Simulation summary

- trigonal Al1 B2 In1 N4 [No. 156]: PET-OMat-S (machine-learned potential) (remark: without LO-TO splitting) ω_max(Γ) 1231 cm-1